DFT results

Task: estimate the PET-OMat-S+D3(BJ) (machine-learned potential) result for Sn3GeSi2N8 (Pm) (+1.5% biaxial strain in the (010) plane, other dimensions held).
Answer: ΔE vs. the undeformed cell 6.200 meV atom⁻¹ and average in-plane stress (tensile positive) 4.783 GPa

Q: What does MEAM (force field) give for Co3Cu (I4/mmm) (-1.6% biaxial strain in the (110) plane)?
A: The cell volume per atom is 11.2 A^3/atom.

In the lab, KBr (rock-salt, Fm-3m) at ambient pressure shows a = 6.58 Å (powder X-ray diffraction). In the lab, KBr (rocksalt, Fm-3m) at ambient pressure shows a density of 2.75 g/cm³.
Task: estimate the DFT-r2SCAN result for rock-salt KBr (under 1 GPa pressure).
Answer: cell parameter a 6.490 Å, calculated density 2.892 g/cm³, mean nearest-neighbour (NN) spacing 3.245 Å, minimum first-shell coordination distance d_min of K 3.245 Å, longest center-to-vertex distance in the K coordination polyhedron 3.245 Å and relative volume change -5.279 %

Q: What does PBE+U give for V2CrSr2O9 (Cc, no. 9)?
A: The maximum spin magnetic moment on a single atom is 1.050 Bohr magnetons.

Q: What does HSE06@PBE give for In4SeS3 (Pm, no. 6)?
A: The theoretical bandgap energy is 1.34 eV.

Q: What does DFT-PBE give for Cd2SeSO8 (Amm2, no. 38) (biaxial ε_∥ = -1.6%, (001) plane)?
A: The cell parameter a is 7.238 Å, the b-axis lattice constant is 5.471 Å, the lattice constant c is 8.671 Å, the calculated density is 4.486 g/cm³, the mean nearest-neighbour (NN) spacing is 1.698 Å and the minimum first-shell coordination distance d_min of Se is 1.653 Å.

Task: estimate the GW (G₀W₀@PBE) result for LiH (Fm-3m, no. 225) (under biaxial strain of +2% in the (001) plane, other dimensions fixed).
Answer: theoretical minimum direct energy gap 4.830 eV

Q: What does MACE-MPA-0 (machine-learned potential) give for Zr2TiO6 (Immm, no. 71) (under 3 GPa pressure)?
A: The cell volume per atom is 10.6 A^3/atom.